Calculated properties

* rhombohedral CuLaO3, [0001] axis strained uniaxially by +1.2%: LDA density of states within about 0.2 eV of the Fermi level 0.275 states/eV per atom
* AuTi4C2Sb (P-6m2): BLYP density of states within about 0.2 eV of the Fermi level 0.671 states/eV per atom